Simulation summary

compound & case & theory & remark & theoretical mean energy of the majority-spin In p level in the gap (above the valence band edge) [eV] & theoretical bottom of the majority-spin In p level in the gap (above the valence band edge) [eV] & theoretical top of the majority-spin In p level in the gap (above the valence band edge) [eV] & filling of the majority-spin In p level in the gap [%] & share on In of the majority-spin In p level in the gap [%] \\
\hline
4H-SiC (P63mc) with a substitutional In concentration of 1.0×10²¹/cm³ (2.08% of C lattice sites) & neutral dopant in a periodic supercell, hexagonal site with 4 Si neighbors, undoped r2SCAN lattice parameters, 3m site symmetry, without SOC & TASK on r2SCAN geometries & not checked against measurements; another form is close in energy, and other methods may prefer it & 1.41 & 1.25 & 1.54 & 100 & 32 \\
In-doped 3C-SiC (F-43m, 7.6×10²⁰ cm⁻³, 1.56% of C sites substituted) & periodic neutral impurities, r2SCAN lattice of the undoped host, spin-orbit coupling neglected & TASK on r2SCAN geometries & not checked against measurements & 1.47 & 1.09 & 1.77 & 100 & 31 \\
4H-SiC (P63mc) with a substitutional In concentration of 1.3×10²¹/cm³ (2.78% of C lattice sites) & neutral dopant in a periodic supercell, hexagonal site with 4 Si neighbors, undoped r2SCAN lattice parameters, 3m site symmetry, without SOC & r2SCAN meta-GGA & not checked against measurements; another form is close in energy, and other methods may prefer it & 1.41 & 0.89 & 2.06 & 95 & 32 \\